DFT results

r2SCAN on HSE06 geometries run on baddeleyite-type HfO2, pair made of a Zr atom occupying a Hf lattice site and an O self-interstitial, charge +1, spin 1/2, about C1 symmetry, nucleus: Zr with 8 O at 2.10 to 2.29 Å, part of the defect, 2.18 Å from the atom with the most spin (remark: this charge is never the stable one; the sign means little, as η is near 1) finished: quadrupole coupling eQVzz/h of ⁹¹Zr = 32.5 MHz
r²SCAN run on cubic LiF (Fm-3m, cubic), under uniaxial tension along [110], all other stress components relaxed (remark: not checked against measurements; approximate; only a few wavevectors were tested) finished: true stress at the first instability (by a soft phonon) = 11.8 GPa, engineering tensile strain at the first instability = 12.6 %
HSE06 ΔSCF run on SiO2 on 4H-SiC(1-100), Si atom (bonded to 3 C at 1.89 to 1.97 Å and 1 Si at 2.59 Å; 1.9 Å from the defect's centre; 1.9 Å into the 4H-SiC from the interface) at a C vacancy (charge -2; 3.7 Å into the 4H-SiC from the interface) in a stack (remark: atoms' shifts narrowly missed their lab check; one small model of the interface; the frozen core made Si's shifts 12% too large in test molecules) finished: core-level Si 2p binding-energy shift (relative to the mean line inside the 4H-SiC without the defect) = -1.92 eV
PBEsol ΔSCF on r2SCAN+rVV10 geometries run on α-Al2O3 (0001) (hydroxylated, bridging OH: 15.3 nm⁻²), C atom (in a molecule with no bond to the surface; bonded to H, C and N; one of 2 alike) of intact adsorbed 1,3-dimethylimidazol-2-ylidene, θ = 0.73 nm⁻² finished: core-level C 1s binding energy (from the vacuum level of the adsorbate-free surface, calibrated to one measured line) = 290.69 eV
ωB97M-V//ωB97X-D3(BJ) run on the gas-phase ligand exchange Ti(CH3)Cl3 + AlI3 → TiCl3I + Al(CH3)I2 (remark: not checked against measurements) finished: reaction enthalpy at 298 K = -5.2 kJ/mol, Gibbs energy of reaction at 100 °C and 1 bar = -12.1 kJ/mol, Gibbs energy of reaction at 200 °C and 1 bar = -13.4 kJ/mol, Gibbs energy of reaction at 300 °C and 1 bar = -14.7 kJ/mol, Gibbs energy of reaction at 400 °C and 1 bar = -15.8 kJ/mol
PBEsol ΔSCF on r2SCAN geometries run on wurtzite GaN (P63mc), Sc on Ga's site next to interstitial F, charge -1, atom: F with 1 Sc at 1.97 Å, 2 Ga at 2.01 Å and 6 N at 2.32 to 2.47 Å, part of the defect (remark: such values missed their lab check, which had only other elements) finished: core-level F 1s binding-energy shift (relative to F on N's site at charge +2) = -3.13 eV
GGA-PBEsol run on SiO2(101) (α-cristobalite, 4.9 single silanols/nm²), band of the antisymmetric C-H stretch of CH3 bonded to Si (6 modes per cell) at the reacting site before the step O-SiMe3* + AlCl3 → O-AlCl2* + SiMe3Cl (earlier: SiMe3(NMe2) binds at O-H and loses NMe2 as HNMe2), slab model with a cell area of 1.6 nm² (remark: not checked against measurements) finished: infrared intensity (per cell, field normal to the surface) = 7.8 km/mol
RPBE on rescaled rev-vdW-DF2 geometries run on one substitutional Ir at a first-layer Si site on Si/Ti-terminated TiSi2(131) (C54 structure), cell edges a₀ < b₀ < c₀ (remark: the same calculation in rev-vdW-DF2 missed its lab check on pure metals; metastable, as a structure with a displaced host atom lies lower) finished: substitution energy (Ir taken from solid Ir, Si returned to solid Si) = 0.45 eV, segregation energy (from the like site 4.6 Å deep, negative if this site is favored) = -0.46 eV